| Crystal | Space group | Case | Method | Calculated smallest direct gap [eV] |
|---|---|---|---|---|
| CaBiO2Cl | Cmcm | - | HSE06 hybrid DFT | 4.836 |
| NaPtPS4 | I4/mcm | at a pressure of 1.5 GPa | GLLB-SC | 2.691 |